Calculated properties

CsCu3Sc2S5 (space group Cmcm)
functional: r2SCAN
5p-projected electron count per Cs site in the occupied bands: 6.0
VBM-referenced center of mass of the occupied Cs 5p partial DOS: -8.52 eV
3d-projected electron count per Cu site in the occupied bands: 9.7
VBM-referenced center of mass of the occupied Cu 3d partial DOS: -2.12 eV
3d-projected electron count per Sc site in the occupied bands: 1.7
3p-projected electron count per S site in the occupied bands: 5.0

MnFe(PO4)2 (space group Pmn2_1)
functional: r2SCAN+U
shortest P–O distance: 1.51 angstrom
shortest Mn–O distance: 1.87 angstrom
shortest Fe–O distance: 1.91 angstrom

Ba2SbI (space group R-3m)
functional: r2SCAN+rVV10
electron DOS mass m_de: 1.0 m0
N_c at 300 K: 2.5e+19 cm^-3
CB1–CB2 separation: 1.76 eV
effective hole mass: 2.3 m0
hole density-of-states effective mass: 5.9 m0
N_V (300 K): 3.6e+20 cm^-3

Pr2CBr (space group P6_3/mmc)
functional: r2SCAN
single-crystal elastic constant C11: 124 GPa
single-crystal elastic constant C12: 43.0 GPa
single-crystal elastic constant C13: 42.5 GPa
single-crystal elastic constant C33: 118 GPa
single-crystal elastic constant C44: 40.8 GPa

Li7N2Cl (space group R-3m)
functional: r2SCAN
shortest Li–N distance: 1.91 angstrom
shortest Li–Cl distance: 2.51 angstrom

Cs2Rb3TlBr6 (space group C2/m)
functional: r2SCAN shifted to the HSE06 gap+SOC
refractive index n (λ → ∞): 1.70
electronic contribution to the dielectric constant: 2.89
optical constant n at 589 nm: 1.74
long-wavelength Δn: 0.008
589 nm birefringence: 0.009
Abbe number V_d: 26

CaMgAuAl (space group Cmc2_1)
functional: r2SCAN
DOS at the Fermi level: 0.41 per eV per atom

Sr2NiIrGe2 (space group Ibam)
functional: r2SCAN+rVV10
4p-projected electron count per Ge site in the occupied bands: 3.3
mean energy of the filled germanium 4p states measured from the Fermi level: -3.16 eV

TlMnAs3S6 (space group P31c)
functional: r2SCAN+SOC
anisotropy constant K: -0.11 MJ/m³
magnetic anisotropy energy (MAE): -0.19 meV per magnetic atom

La5Ru2Sb (space group I4/mcm)
functional: r2SCAN
real dielectric function ε_1(633 nm): 2.2
ε_2 at 633 nm: 21

Sr2CaMoN4 (space group Pmn21)
functional: r2SCAN
shortest Mo–N distance: 1.83 angstrom
shortest Ca–N distance: 2.24 angstrom
shortest Sr–N distance: 2.39 angstrom

Ba4PtHgI2 (space group P2/m)
functional: r2SCAN+rVV10
Hg spin moment magnitude (with SOC): 0.14 μ_B